At the PBEsol+D3(BJ) level, Ca₃MgCu₂ in P4/mmm (biaxially strained by -0.5% in the (100) plane) shows a calculated E_g of 0.00 eV.